DFT-PBE predicts that Ir2AcB2(001) surface in I4/mmm (another cut) has a work function φ of 1.89 eV. DFT (r2SCAN) gives Pd2MgLa(110) surface in Fm-3m a work function φ of 2.82 eV. r2SCAN+rVV10 gives B2 ruthenium monosilicide(110) surface a work function φ of 5.05 eV. r2SCAN+rVV10 gives the (100) surface of ThPtAlGe2 in I4mm a work function φ of 4.06 eV. DFT-PBE gives the (11-20) surface of millerite (NiS) in R3m (no spin) a work function φ of 5.48 eV. r2SCAN+rVV10 gives AgPt5P(001) surface in P4/mmm a work function φ of 5.54 eV. DFT (r2SCAN) gives the (0001) surface of Li2Ac3Rh7 in R-3m (another cut) a work function φ of 2.04 eV. DFT (r2SCAN) predicts that the (100) surface of AcRuSi3 in I4mm has a work function φ of 3.75 eV. r2SCAN+rVV10 predicts that MgAgAs-type PbAuY(100) surface has a work function φ of 3.69 eV. r2SCAN+rVV10 predicts that Al2PtLi(110) surface in Fm-3m has a work function φ of 3.77 eV. DFT (r2SCAN) gives the (211) surface of Ta2Be in I4/mcm a work function φ of 4.53 eV. DFT-PBE gives the (0001) surface of BaTh2Au2Si4 in P-6m2 a work function φ of 1.62 eV. DFT (r2SCAN) gives GaCu2Ba(10-14) surface in R-3m a work function φ of 2.69 eV. DFT (r2SCAN) gives NiBaGe(100) surface in Pnma (no spin) a work function φ of 2.71 eV. r2SCAN+rVV10 predicts that RhBiTe(100) surface in P21/c has a work function φ of 4.85 eV. DFT (r2SCAN) gives lanthanum nickel carbide(100) surface in Amm2 (no spin) a work function φ of 2.47 eV. DFT (r2SCAN) predicts that the (11-22) surface of Ho2RhSi3 in P63/mmc has a work function φ of 3.74 eV. r2SCAN+rVV10 gives Pb2Hf9C8(0001) surface in R-3m a work function φ of 4.83 eV. r2SCAN+rVV10 gives InBaGeH(0001) surface in R-3m a work function φ of 2.81 eV. DFT (r2SCAN) gives Hf2CS2(0001) surface in R-3m a work function φ of 6.26 eV. DFT-PBE predicts that GaPt2Cs(0001) surface in R-3m has a work function φ of 1.40 eV. DFT (r2SCAN) gives Th2AuN2(103) surface in I4/mmm a work function φ of 2.68 eV. r2SCAN+rVV10 gives NiLaSi(001) surface in P4/nmm (no spin) a work function φ of 2.41 eV. DFT-PBE predicts that the (101) surface of Au2Be in I4/mcm has a work function φ of 4.89 eV.